First-principles data

According to r2SCAN+SOC, Zn2Pt3Ti2 (#166) has an electronic DOS in a window of about ±0.2 eV centered on the Fermi energy of 0.508 states/eV per atom.